Computed values

We ran r2SCAN+D3(BJ) on the (110) face of tetragonal Zr4NbPd3 (P4/mmm) (slab thickness = 4.8 Å) and found that its work function is 3.83 eV.